When a BeS (110)/LaScO$_3$ (001) junction is calculated with r2SCAN+rVV10, the work of separation is 2.15 J/m2, the minimum distance across the interface d$_{min}$ is 1.57 Å and the interface dipole Δ is 2.41 eV.